[r2SCAN+D3(BJ)] Hf2Sn3Te10 (space group P-3m1), +1% biaxial strain in the (0001) plane: density of states within about 0.4 eV of the Fermi level = 0.294 states/eV per atom, energy relative to the unstrained cell = 1.704 meV/atom, mean in-plane stress, positive in tension = 0.790 GPa